Ag2 Al1 Sc1 Se4 in I4̄
functional: HSE06
calculated least direct gap: 2.97 eV

KLi2MnF6 in P2/m
functional: r2SCAN+U
formation energy: -2.95 eV per atom

Li2 Na1 O4 Ta1 in Pmn2₁
functional: r2SCAN
volume: 12.5 Å³ per atom

K1 O2 Ti1 in R3̄m
functional: PBEsol+Gutzwiller
mass enhancement by the Gutzwiller approximation: 1.14
electronic heat capacity coefficient γ by the Gutzwiller approximation, per formula unit: 8.2 mJ/(mol K²)
root-mean-square local moment along one axis by the Gutzwiller approximation, on the most magnetic site: 1.32 μB

Li2 Se4 Si1 Zn1 in I4̄
functional: HSE06
calculated band gap: 3.75 eV

Al1 Mn1 O5 Sr2 in Pnma
functional: r2SCAN+U
largest atomic moment: 3.28 μB
magnetisation: 0.00 T
lead of parallel spins over the best other order: -10 meV per magnetic atom

C1 Co1 La1 in P6₃/mmc
functional: r2SCAN
density: 5.54 g/cm³
energy above competing phases: 103 meV/atom
cohesive energy: 5.54 eV/atom

Ag7 Cl9 Fe2 O2 in I4/mmm
functional: r2SCAN
volume: 20.8 Å³ per atom

Fe1 O6 Ru1 Sr2 in P4/mbm
functional: a test of r2SCAN's magnetic order (no splitting calculated)
mean altermagnetic splitting in HSE06: 0.000 eV

CrVO5 in P4/nmm
functional: r2SCAN+U
density: 3.30 g/cm³
energy above competing phases: 79 meV/atom

PaOF3 in Cm
functional: r2SCAN+rVV10
formation energy: -4.02 eV per atom

F3 Li2 Rb1 in Pnma
functional: r2SCAN
volume: 13.8 Å³ per atom

BaHfN2 in I-42d
functional: PBE
magnetic moment: 0.00 μB per atom

La2 Sn1 Te3 in P4̄m2
functional: HSE06
calculated least direct gap: 0.47 eV

As1 Ge1 Ni1 in Pmn2₁
functional: r2SCAN
mismatch between the filled Ni d states and copper's: 0.40 eV

LaLu3TeSe5 in P1
functional: optB86b-vdW
magnetic moment: 0.00 μB per atom

As3 Mn2 Rb1 Zn2 in R3̄m
functional: r2SCAN+rVV10
magnetic moment: 0.00 μB per atom

chalcopyrite TlCuTe₂
functional: r2SCAN+rVV10
bulk modulus: 47 GPa

MgVO(PO4) in C2/c
functional: r2SCAN
volume: 10.9 Å³ per atom

Br3 Pb1 Tl1 in R3̄
functional: r2SCAN+rVV10
shear modulus: 2 GPa
Young's modulus: 5 GPa

RbK2ScF6 in Fm-3m
functional: HSE06
calculated least direct gap: 8.02 eV

Ba1 S2 Se1 in P4̄2₁m
functional: PBE
formation energy: -1.09 eV per atom

Fe3 O6 Ti1 in Cm
functional: r2SCAN+U
magnetic moment: 0.40 μB per atom

Ca3TeO6 in P21/c
functional: PBE
calculated band gap: 3.30 eV

La2Pt4Be3Si in Ibam
functional: the learned potential PET-MAD, at its own relaxed structure and not DFT's
volume in a learned potential, at its own relaxed structure: 17.28 Å³ per atom
formation energy in a learned potential, at its own relaxed structures: -0.942 eV per atom
energy above rivals in a learned potential, at its own relaxed structures: 71 meV per atom

LiCuO2 in C2/m
functional: PBE
formation energy: -1.09 eV per atom

Ca1 O9 Sb2 Sr3 in P3̄m1
functional: r2SCANh
volume: 13.7 Å³ per atom

Co2 Sb2 Ta1 V1 in I4̄2d
functional: PBE
formation energy: -0.19 eV per atom

VAlB3 in Cmcm
functional: r2SCAN
density: 4.28 g/cm³
energy above competing phases: 137 meV/atom
cohesive energy: 5.71 eV/atom
states at Fermi level: 0.30 per eV per atom

TlHgF3 in Pm-3m
functional: r2SCAN+rVV10
formation energy: -1.71 eV per atom

BiAuF8 in P-1
functional: r2SCAN+D4
volume: 16.2 Å³ per atom

Br6 Cs1 Ru1 in F4̄3m
functional: r2SCAN
density: 3.91 g/cm³
cohesive energy: 2.64 eV/atom